1. rhombohedral Al4BAs4Sb [#160], lattice fixed to that of Ga4BAs4Sb: DFT (r2SCAN) average distance from each atom to its closest neighbor 2.367 Å, average distance from the Al site to its 4 nearest neighbors 2.470 Å
2. tetragonal Au2AlBSe4 [#82], lattice fixed to that of Ag2AlBSe4: hybrid DFT (HSE06) average distance from each atom to its closest neighbor 2.268 Å, average distance from the Au site to its 4 nearest neighbors 2.649 Å
3. orthorhombic Ag3Sn, strained +1.5% in shear between [010] and [001]: DFT (r2SCAN) average distance from each atom to its closest neighbor 2.942 Å, minimum first-shell coordination distance d_min of Ag 2.934 Å, distance from silver to the furthest atom in its first coordination sphere 3.064 Å
4. trigonal Mg2PbZnS4 [#156], lattice fixed to that of Mg2HgZnS4: hybrid DFT (HSE06) average distance from each atom to its closest neighbor 2.407 Å, average distance from the Pb site to its 4 nearest neighbors 2.758 Å
5. trigonal ZrV2SiC4 [#156], lattice fixed to that of ZrMo2SiC4: DFT (r2SCAN) average distance from each atom to its closest neighbor 1.971 Å, mean first-shell distance ⟨R⟩ for the V site 1.985 Å
6. rhombohedral Lu6MoO12 [#148], -3% uniaxial deformation along [0001], cell otherwise fixed: DFT (r2SCAN) average distance from each atom to its closest neighbor 2.059 Å, minimum first-shell coordination distance d_min of Mo 1.924 Å, distance from molybdenum to the furthest atom in its first coordination sphere 1.924 Å
7. tetragonal BTO, strained +5.4% in shear between [100] and [001]: DFT (r2SCAN) average distance from each atom to its closest neighbor 2.065 Å, minimum first-shell coordination distance d_min of O 1.844 Å, distance from oxygen to the furthest atom in its first coordination sphere 2.112 Å
8. monoclinic Zr4Co3NiSi4 [#6], strained +0.75% in shear between [010] and [001]: DFT (r2SCAN) average distance from each atom to its closest neighbor 2.453 Å, minimum first-shell coordination distance d_min of Ni 2.332 Å, distance from nickel to the furthest atom in its first coordination sphere 2.533 Å
9. CH3N3O2S [P-1], +3% uniaxial strain along [001], other dimensions held: HSE06+D3 average distance from each atom to its closest neighbor 1.210 Å, minimum first-shell coordination distance d_min of C 1.088 Å, distance from carbon to the furthest atom in its first coordination sphere 1.090 Å
10. MgMnF6 [Fm-3m], spins up-up-down-down: DFT-PBEsol average distance from each atom to its closest neighbor 1.823 Å
11. tetragonal W8Re [#139], lattice fixed to that of Nb8Re: DFT-PBEsol average distance from each atom to its closest neighbor 2.805 Å, mean first-shell distance ⟨R⟩ for the W site 2.929 Å
12. trigonal Sn4Cd2S3Te3 [#156], lattice fixed to that of Sn4Ge2S3Te3: DFT (r2SCAN) average distance from each atom to its closest neighbor 2.972 Å, average distance from the Cd site to its 6 nearest neighbors 2.936 Å